Calculations on MnRh2Te2Se2 (space group C2/m, monoclinic) (for T = 600 K) with r2SCAN yield a heat-carrier mean free path (median) of 8.0 nm, a thermal-conductivity-weighted median phonon group velocity of 2.0 km/s and a median relaxation time τ of the heat carriers of 3.7 ps.
Calculations on FeSi-type OsSi (space group P213) (at 600 K) with r2SCAN yield a heat-carrier mean free path (median) of 22 nm, a thermal-conductivity-weighted median phonon group velocity of 2.4 km/s and a median relaxation time τ of the heat carriers of 8.2 ps.
Calculations on InCr(BO3)2 (space group R-3) (at 300 K) with r2SCAN+U yield a heat-carrier mean free path (median) of 100 nm, a thermal-conductivity-weighted median phonon group velocity of 4.0 km/s and a median relaxation time τ of the heat carriers of 21 ps.
With r2SCAN, we obtain for La3O3S (space group R-3, rhombohedral) (for T = 300 K) a heat-carrier mean free path (median) of 81 nm, a thermal-conductivity-weighted median phonon group velocity of 2.6 km/s and a median relaxation time τ of the heat carriers of 29 ps.
Calculations on Y2OS2 (space group P21/c, monoclinic) (for T = 300 K) with r2SCAN yield a heat-carrier mean free path (median) of 36 nm, a thermal-conductivity-weighted median phonon group velocity of 2.9 km/s and a median relaxation time τ of the heat carriers of 11 ps.
With r2SCAN, we obtain for CdBeS2 (space group P-4m2, tetragonal) (for T = 300 K) a heat-carrier mean free path (median) of 74 nm, a thermal-conductivity-weighted median phonon group velocity of 2.7 km/s and a median relaxation time τ of the heat carriers of 29 ps.
Calculations on AgAlSiO4 (space group I-4) (at 300 K) with r2SCAN yield a heat-carrier mean free path (median) of 5.3 nm, a thermal-conductivity-weighted median phonon group velocity of 2.6 km/s and a median relaxation time τ of the heat carriers of 3.1 ps.
With r2SCAN, we obtain for LiUO2(BO3) (space group P21/c, monoclinic) (for T = 600 K) a heat-carrier mean free path (median) of 14 nm, a thermal-conductivity-weighted median phonon group velocity of 2.3 km/s and a median relaxation time τ of the heat carriers of 4.8 ps.
Calculations on EuZnSbF (space group P4/nmm) (at 300 K) with r2SCAN yield a heat-carrier mean free path (median) of 13 nm, a thermal-conductivity-weighted median phonon group velocity of 1.6 km/s and a median relaxation time τ of the heat carriers of 7.5 ps.
Calculations on CaZnAsF (space group P4/nmm, tetragonal) (for T = 300 K) with r2SCAN yield a heat-carrier mean free path (median) of 11 nm, a thermal-conductivity-weighted median phonon group velocity of 2.2 km/s and a median relaxation time τ of the heat carriers of 5.8 ps.
Calculations on LaGaOSe2 (space group Pca21, orthorhombic) (for T = 300 K) with r2SCAN yield a heat-carrier mean free path (median) of 32 nm, a thermal-conductivity-weighted median phonon group velocity of 2.0 km/s and a median relaxation time τ of the heat carriers of 18 ps.
Calculations on Sr3TbRhO6 (space group R-3c, rhombohedral) (for T = 600 K) with r2SCAN yield a heat-carrier mean free path (median) of 13 nm, a thermal-conductivity-weighted median phonon group velocity of 2.9 km/s and a median relaxation time τ of the heat carriers of 3.8 ps.